r²SCAN+rVV10 predicts that N2O adsorbed on the hydroxylated monoclinic HfO2 (-111) surface (2.3 terminal OH/nm² and 2.3 bridging OH/nm²) (coverage 0.76 per nm², intact) (remark: not checked against measurements) has an energy of adsorption, negative when adsorption is favorable of -0.62 eV.